Calculated properties

| Crystal | System | Theory | Remark | E(0/-1) − EV in terms of the 4H-SiC valence band edge [eV] | Energy of the 4H-SiC CBM above the 0/-1 transition level [eV] | (0/-1) charge transition level above the VBM of amorphous SiO2 [eV] | Depth of the (0/-1) defect level below the conduction band edge of amorphous SiO2 [eV] |
|---|---|---|---|---|---|---|---|
| interstitial O near the interface of SiO2 on 4H-SiC(11-20) | 1.0 Å into the amorphous SiO2 from interface 2, bonded to 2 Si at charge +2, bonded to 2 Si at charge -2 | HSE06 hybrid DFT | one site in one model; one charge is only metastable; its rebonding leaves an atom further out short of a bond; this method missed its lab check | 3.18 | -0.05 | 5.31 | 2.16 |